{"formula": "theta-Al2O3", "case": "missing oxygen atom, charge -1, spin 1/2, on the O site with 3 Al at a mean 1.79 Å, about Cs symmetry, nucleus: Al with 5 O at 1.89 to 2.07 Å, with the most spin", "xc": "HSE06", "remark": "the isotropic part lacks core polarization", "principal ²⁷Al hyperfine coupling of smallest magnitude [MHz]": 769, "²⁷Al principal hyperfine constant Aii (middle in magnitude) [MHz]": 769, "largest-magnitude principal value of the ²⁷Al hyperfine tensor [MHz]": 833}
{"formula": "AlN", "case": "nitrogen–aluminum divacancy, charge +3, spin 3/2, about Cs symmetry, nucleus: Al with 4 N at 1.87 to 1.88 Å, 1.88 Å from the atom with the most spin, mean of 2 alike", "xc": "HSE06", "remark": "a state with opposed spins is lower; the ground state is unsure; the isotropic part lacks core polarization", "principal ²⁷Al hyperfine coupling of smallest magnitude [MHz]": -8.74, "²⁷Al principal hyperfine constant Aii (middle in magnitude) [MHz]": -10.0, "largest-magnitude principal value of the ²⁷Al hyperfine tensor [MHz]": -10.3}